Within AM05, a (001)-oriented surface of SnRh₈ (space group No. 139) (7.7 Å slab) is found to have a work function of 4.77 eV.